Computed values

At the DFT-r2SCAN level, La2RbF7 in P6_3/mmc shows a magnetic moment of 0.00 μB per atom. According to DFT-r2SCAN, Zn2Cu3Ca in Cmmm has a magnetic moment of 0.00 μB per atom. At the DFT-r2SCAN level, Mg6N2Te3 in I4/mmm shows a magnetic moment of 0.00 μB per atom. According to r2SCAN+rVV10, AuLuTe2 in P-42_1m has a magnetic moment of 0.00 μB per atom. At the DFT-r2SCAN level, ZnSnB2O6 in R-3 shows a magnetic moment of 0.00 μB per atom. According to r2SCAN+rVV10, Cr2Se3 in P6_3/mcm has a magnetic moment of 0.00 μB per atom. According to DFT-r2SCAN, NaIrP in P213 has a magnetic moment of 0.00 μB per atom. According to DFT-r2SCAN, L12 Pt3Ge in Pm-3m has a magnetic moment of 0.00 μB per atom. According to DFT-r2SCAN, Mg2GeO4 in Imma has a magnetic moment of 0.00 μB per atom. According to vdW-DF-cx, As2Te2S in R-3m has a magnetic moment of 0.00 μB per atom. According to DFT-r2SCAN, Be2BC in P-3m1 has a magnetic moment of 0.00 μB per atom. At the DFT-PBEsol level, NbZrLiN3 in Imm2 shows a magnetic moment of 0.00 μB per atom.